Computed values

An isolated sheet of monoclinic Bi2Sb4Te9 in C2/m (2 layers) was studied in LDA, where its IP equals 5.04 eV. A Ge_Sn center in A15 Zr3Sn in Pm-3n (1 in 8) was studied in r2SCAN, where its substitution energy equals 0.10 eV. Within PBE+D3(BJ), monoclinic HfTe3 (hafnium tritelluride) in P2_1/m is found to have a formation energy of -0.65 eV atom⁻¹. Within PBEsol, tetragonal YCuAs2 in P4/nmm is found to have a calculated energy band gap of 0.00 eV.